Calculated properties

HSE06//r2SCAN+rVV10 predicts that initially bare 4H-SiC(11-20) after adsorption of 7.5 I per nm² (simulation cell with a 1.07 nm² cross-section parallel to the surface) (remark: r2SCAN+rVV10 missed its lab check on level shifts) has a vacuum-referenced VBM of the slab's upper half of -5.48 eV and a CBM of the slab's upper half vs. vacuum of -3.29 eV.
r2SCAN+rVV10 gives a-Si2N2O with NH2, OH and NH at 1.7, 3.4 and 3.4 per nm² respectively, after adsorption of 6.8 HCl per nm² (simulation cell with a 1.18 nm² cross-section parallel to the surface) (remark: a rebuilt layer, which a real surface needn't reach; one patch of a glass that a learned potential made; the starting surface has a lower form) a vacuum-referenced VBM of the slab's upper half of -6.76 eV and a CBM of the slab's upper half vs. vacuum of -2.06 eV.